First-principles data

formula & space group & case & functional & result \\
\hline
BaCuAs2 & R-3m & - & GGA-PBEsol & volume 23 Å³/atom \\
tetradymite-type Bi2Te2Se & R-3m & -1.5% uniaxial strain along [1-100] & DFT-LDA & energy relative to the unstrained cell 1.305 meV/atom; uniaxial stress, positive in tension -0.884 GPa \\
Y2NBi & P4/nmm & - & HSE12+SOC & lowest optical phonon at the zone centre (negative if imaginary) 52.08 cm⁻¹ \\
Ga$_{2}$Al$_{2}$PSb$_{2}$As & C2 & - & DD-RSH-CAM+SOC & calculated band gap 1.4 eV \\